Simulation summary

Within MACE-MPA-0 (machine-learned potential), Fe2RhCo (space group Cmmm, no. 65) is found to have an atomic volume of 13 Å³/atom.